Compound  Space group  System  Functional  Remark  Result
ordered PbHf0.5Zr0.5O3  I4mm, #107  -  MACE-MPA-0 (machine-learned potential)  -  formation energy -2.65 eV per atom
ordered Zn0.5Cd0.5WO4  P2, #3  ε_[100] = +0.8%, uniaxial  DFT-PBE  -  electron effective mass 1.69 electron masses
MoSSe  -  2D sheet  GFN1-xTB (tight binding)  -  calculated band gap 1.27 eV
TiO2  P3121, #152  +1% (0001) biaxial strain  PET-OMAD-S+D3(BJ) (machine-learned potential)  -  energy relative to the unstrained cell 0.103 meV/atom; mean in-plane stress, positive in tension 0.112 GPa
Cd3SeTe2  I-4m2  -  DFT-PBEsol  -  volume 32.1 Å³ per atom
fluorite HfH2  Fm-3m  -  PW91  doubtful: the cell is unstable against strain in DFT  elastic constant C11 88.42 GPa; elastic constant C12 177.2 GPa; elastic constant C44 -47.39 GPa
Sr2HfSnO6  P4/mmm, #123  P = 6 GPa  DFT-PBEsol  -  lattice constant a 5.694 Å; lattice constant c 4.049 Å; density 7.192 g/cm³; mean distance to the nearest neighbour 2.181 Å; mean distance from the Sn site to its 6 nearest neighbours 2.014 Å
PbZnS2  P3m1, #156  -  revPBE  without LO-TO splitting  highest zone-center phonon 284 cm⁻¹
TiMo2Si2C5  R3m  +4.5% uniaxial strain along [1-100]  SevenNet-0 (machine-learned potential)  -  volume 12.0 Å³ per atom
Al2NP  P3m1, #156  -2.4% (0001) biaxial strain  DFT-PBEsol  doubtful: the k-mesh, or the interpolation on it, may be too coarse; without LO-TO splitting  highest zone-center phonon 647 cm⁻¹
Ba4AlFeNb2O12  Amm2  +4.5% uniaxial strain along [010]  DFT-PBE  -  lattice constant a 8.132 Å; lattice constant b 8.445 Å; lattice constant c 8.027 Å; density 6.084 g/cm³; mean distance to the nearest neighbour 2.140 Å; shortest distance from Ba to its first shell of neighbours 2.733 Å
ordered CuIn0.5Al0.5O2  P-3m1, #164  -  DFT (LDA)  without LO-TO splitting  highest zone-center phonon 777 cm⁻¹